DFT results

Task: estimate the DD-RSH-CAM result for C₈H₁₈As₂O₄ in No. 12 (under 4 GPa pressure).
Answer: computed E_g^dir 7.240 eV

Q: What does DFT-HSE06 give for Na₂Li₄UO₆ in No. 164?
A: The computed E_g^dir is 4.239 eV and the hole conductivity effective mass (directional harmonic mean) is 3.083 m_e.

Task: estimate the evGW0@r2SCAN result for Bi₆O₈Te in No. 148.
Answer: computed E_g^dir 2.935 eV and 50th-percentile optical transition energy 5.686 eV

Task: estimate the PBEsol0 result for sinoite (disilicon dinitride oxide) (shear strain of +2.4% between the [100] and [010] directions).
Answer: computed E_g^dir 7.236 eV

Task: estimate the DFT-r2SCAN result for CsRbLi₂Br₄ in No. 44 (shear strain of +2.4% between the [100] and [010] directions).
Answer: computed E_g^dir 4.957 eV

Task: estimate the N12-SX result for Bi₂TeO₆ in No. 64.
Answer: computed E_g^dir 2.978 eV and 50th-percentile optical transition energy 8.476 eV

Q: What does r2SCAN0 give for Na2BeGeAs2 in P3m1?
A: The computed E_g^dir is 2.712 eV and the 50th-percentile optical transition energy is 5.082 eV.

Q: What does MN12-SX give for Cd3PbTe4 in P-43m?
A: The computed E_g^dir is 1.964 eV.

Q: What does r2SCAN+rVV10 give for Zr₂Sn₂S₇Se in No. 156?
A: The computed E_g^dir is 1.521 eV.

Q: What does HSE06+D3(BJ) give for C₂N₂S₂Se in No. 62 (under 1 GPa pressure)?
A: The computed E_g^dir is 3.366 eV and the hole conductivity effective mass (directional harmonic mean) is 1.840 m_e.

Task: estimate the MS-PBEl result for sodium aluminate (NaAlO₂) in No. 194.
Answer: computed E_g^dir 2.186 eV

Q: What does DFT-r2SCAN give for silver thioarsenate (Ag₃AsS₄) in No. 31 (shear strain of +2.25% between the [100] and [010] directions) (remark: doubtful: the cell may not be fully relaxed)?
A: The computed E_g^dir is 0.859 eV.

Task: estimate the r2SCAN+D3(BJ)-ATM result for CS₁₄ in No. 166 (under 1.5 GPa pressure).
Answer: computed E_g^dir 2.641 eV

Task: estimate the DFT-PBEsol result for Sc₂In₃AlN₆ in No. 156 ((0001) plane strained biaxially by +2.4%).
Answer: computed E_g^dir 1.398 eV

Q: What does DFT-HSE06 give for Sc₂GaF₉ in No. 164 (ε = -3.6% along [0001], all other strain components zero)?
A: The computed E_g^dir is 9.262 eV and the longitudinal stress in uniaxial tension (+) or compression (−) is -5.082 GPa.

Task: estimate the HISS result for C₂H₆S₂ in No. 19 (shear strain of +1.5% between the [100] and [010] directions).
Answer: computed E_g^dir 6.079 eV and hole conductivity effective mass (directional harmonic mean) 3.270 m_e

Task: estimate the DFT-HSE06 result for LiIn₃P₂Te₂ in No. 115.
Answer: computed E_g^dir 1.501 eV

Q: What does DFT-HSE06 give for UZn₂P₂O₁₀ in No. 12?
A: The computed E_g^dir is 4.019 eV and the hole conductivity effective mass (directional harmonic mean) is 2.176 m_e.

Task: estimate the rSCAN result for PbCu₃InS₄ in No. 40 (at the lattice parameters of BaCu₃InS₄).
Answer: computed E_g^dir 0.971 eV

Q: What does GW (G0W0 from PBEsol) give for Ca₂ZrSnO₆ in No. 25 (at the lattice parameters of Pb₂ZrSnO₆)?
A: The computed E_g^dir is 4.528 eV.

Q: What does DSH give for barium nickelate (BaNiO₃) in No. 186 ((0001) plane strained biaxially by +0.75%)?
A: The computed E_g^dir is 4.030 eV.

Task: estimate the GW (G0W0 from r2SCAN) result for MoCl₆ in No. 162 (under 0.5 GPa pressure).
Answer: computed E_g^dir 2.516 eV

Task: estimate the DD-RSH-CAM result for nitrous oxide (N₂O) in No. 62 (under 4 GPa pressure).
Answer: computed E_g^dir 10.45 eV

Q: What does DFT (LDA) give for Cu₂GaScO₄ in No. 164 (at the lattice parameters of Cu₂GaAlO₄)?
A: The computed E_g^dir is 1.916 eV.

Task: estimate the TM result for Sn₃Ti₂SSe₉ in No. 156 (remark: doubtful: the gap is so narrow that the bands may be crossed or inverted).
Answer: computed E_g^dir 0.324 eV

Task: estimate the GLLB-SC result for C₁₈H₂₄N₂O₄ in No. 2 (under 2 GPa pressure).
Answer: computed E_g^dir 1.675 eV

Q: What does DFT-HSE06 give for Be₄Mg₂SeTe₅ in No. 8 (under 3 GPa pressure)?
A: The computed E_g^dir is 2.884 eV.

Task: estimate the HSE06+D3 result for carbon dioxide (CO₂) in No. 60 (under 4 GPa pressure).
Answer: computed E_g^dir 8.580 eV

Task: estimate the r2SCAN+D3(BJ)-ATM result for C₁₂H₁₀Cl₂HgN₂O₄ in No. 2 (under 2 GPa pressure).
Answer: computed E_g^dir 2.226 eV

Task: estimate the TPSSh result for Mo₂O₂ICl₇ in No. 1.
Answer: computed E_g^dir 1.190 eV

Q: What does RS-DDH give for lithium tin trichloride (LiSnCl₃) in No. 6?
A: The computed E_g^dir is 5.421 eV.

Q: What does DD-RSH-CAM give for CGa₄Cl₆O in No. 160 (under 1 GPa pressure)?
A: The computed E_g^dir is 4.749 eV.